Simulation summary

gallium aluminum arsenide (GaAl4As5) (#8), (0 1 0) facet, 6.0 Å film
functional: HSE06@PBE
EA: 4.70 eV

CdSn2O3 (C2/m), (100) surface, 9.1 Å film
functional: PBE0@PBE
EA: 2.38 eV